Calculated properties

As1 S4 Sc5 (space group Immm, #71), (001) facet, terminated by half a plane of ScS over ScS, ScS and ScS and, on the other side, terminated by half a plane of ScS over ScAs | DFT (r2SCAN) | mean surface energy: 1.02 J/m² | mean tensile surface stress averaged over directions: 1.1 N/m
Ge7 Y3 (space group Cmmm, #65), (001) facet, terminated by Ge (out of 5 Ge) over Y3Ge2 and, on the other side, terminated by 4 Ge (out of 5 Ge) over Y3Ge2 | DFT (r2SCAN) | mean surface energy: 1.02 J/m² | mean tensile surface stress averaged over directions: 0.7 N/m
Cu2 S2 Se2 Si1 Zn1 (space group Fmm2, #42), (113) facet, terminated by Cu over S and, on the other side, terminated by Se over Si | DFT (r2SCAN) | mean surface energy: 0.50 J/m² | empty surface states below conduction bottom: 0.31 eV | mean tensile surface stress averaged over directions: 0.2 N/m
B1 Fe1 Nb1 (space group P-62m, #189), (11-21) facet, terminated by FeB over Nb and, on the other side, terminated by 2 B over 2 Nb | DFT (r2SCAN) | mean surface energy: 3.06 J/m² | mean tensile surface stress averaged over directions: 2.1 N/m